Simulation summary

crystal	symmetry	theory	remark	adsorption energy of H by HSE06+D4 [eV]
Ge₁₁Si₆(100) slab	Imm2, no. 44	the study of adsorption in HSE06+D4 (starting from r2SCAN's structures)	at this coverage	0.01